DFT results

compound; system; theory; remark; result
Si_2O≡Si• dangling bond with added NH₂, near the HfO₂/Si(001) interface; 0.6 Å into the Si from interface 2, the lower (001) face of Si against HfO2; r2SCAN; "one site in one model; the site was built around H, so may be tight; a lower structure may be missing; the passivant also bonds to other atoms; its depth differs with its charge; not checked against measurements"; "reaction energy for passivation exchanging atoms with gas-phase N₂ and H₂, Fermi level at mid-gap of Si, exothermic negative -2.79 eV; ΔE_pass (from NH₃, 1/2 H₂ released, E_F at Si midgap, negative if exothermic) -1.80 eV"
an As dangling bond (backed by one Al, one Ga and one In) with added NH2 near the interface of Al2O3 on As-terminated In0.5Ga0.5As(001); 1.1 Å into the In0.5Ga0.5As from interface 1, the upper As-terminated (001) face of In0.5Ga0.5As against Al2O3; r2SCAN; "one site in one model; the site was built around H, so may be tight; a lower structure may be missing; the passivant also bonds to other atoms; not checked against measurements"; "ΔE_rxn for passivation against N₂ and H₂ molecules at a mid-gap E_F of In₀.₅Ga₀.₅As (negative exothermic) -1.22 eV; passivation energy using NH₃, liberating 1/2 H₂, negative when exothermic, with E_F at gap centre of In₀.₅Ga₀.₅As -0.23 eV"
NH₂-treated Ga dangling bond (N3 back-bonded) near the Si₃N₄/GaN interface on the polar faces; 0.6 Å into the GaN from interface 1, the Ga face, (0001), of GaN against Si3N4; r2SCAN; "one site in one model; the site was built around H, so may be tight; a lower structure may be missing; its depth differs with its charge; not checked against measurements"; "ΔE_rxn for passivation against N₂ and H₂ molecules at a mid-gap E_F of GaN (negative exothermic) -0.57 eV; passivation energy using NH₃, liberating 1/2 H₂, negative when exothermic, with E_F at gap centre of GaN 0.41 eV"